PBEsol ΔSCF on r2SCAN+rVV10 geometries predicts that a Hf atom (in C9H16HfN2; bonded to 2 N and 6 C, and to 2 O of the surface) of the adsorbed product of the step O-Hf(C5H5)(NMe2)2* + O → O-Hf(C5H5)(NMe2)(NMeCH2)* + OH (earlier: HfCp(NMe2)3 binds at O-H and loses NMe2 as HNMe2) on hydroxylated m-HfO$_{2}$($\bar{1}$11) with terminal and bridging OH coverages of 2.3 and 2.3 nm⁻² (coverage 0.76 per nm²) (remark: its lab check passed, but had no case like this; its calibration, in a metal, may not carry over; the product may have lower forms; less sure for a transition metal in a compound) has a Hf 4f7/2 core-level binding energy (CLBE, from the surface's pre-adsorption vacuum level, aligned to one measured peak) of 20.62 eV.